Simulation summary

GaZnPr in P6_3/mmc was studied in r2SCAN, where its colour parameter L* equals 71, its CIELAB a* equals 2, its CIE b* equals 6 and its chroma (C*ab) equals 6.

Ga4Pd3Ca2Ge in P-4m2 was studied in r2SCAN, where its colour parameter L* equals 83, its CIELAB a* equals -1, its CIE b* equals 7 and its chroma (C*ab) equals 7.

Nb3Ru4Zn in I4/mmm was studied in r2SCAN, where its colour parameter L* equals 82, its CIELAB a* equals -1, its CIE b* equals 1 and its chroma (C*ab) equals 1.

Zn4Au3AgBa2 in P-4m2 was studied in r2SCAN, where its colour parameter L* equals 83, its CIELAB a* equals 3, its CIE b* equals -1 and its chroma (C*ab) equals 3.